{"compound": "Sc2CI2", "space_group": "R-3m", "system": "start: HSE06", "method": "G₀W₀@HSE06", "minimum direct energy gap Eg from HSE06-based G₀W₀ [eV]": 2.19, "minimum direct gap minus fundamental gap (G0W0 on HSE06) [eV]": 1.05}